First-principles data

| crystal | space group | system | functional | remark | energy difference ΔE with respect to the P4/mmm ordered configuration [meV per atom] |
|---|---|---|---|---|---|
| La2AsN | R-3m, no. 166 | - | MACE-MPA-0+D3(BJ) (machine-learned potential) | - | -249.2 |
| ScZr3Cu4 | I4/mmm, no. 139 | I4/mmm-ordered, unlike-pair fraction 42% | GAM | doubtful: it includes the strain energy of another functional's geometry | 6.795 |
| V3MoC4 | Imma, no. 74 | - | revTPSS | doubtful: it includes the strain energy of another functional's geometry | -6.196 |
| Ta3NbMo2 | I4/mmm | I4/mmm order with 67% unlike pairs | WC | doubtful: it includes the strain energy of another functional's geometry | 8.831 |
| Pb2SeTe | R-3m, no. 166 | - | HSE | - | -27.15 |
| Cu6MgGe | Amm2, no. 38 | - | MS-B86bl | doubtful: it includes the strain energy of another functional's geometry | 5.107 |
| La2SbSe | R-3m | - | RPA@r2SCAN | - | -11.37 |
| HfZrAg | P4/nmm | - | PET-MAD-S 1.6 (machine-learned potential) | - | -1.542 |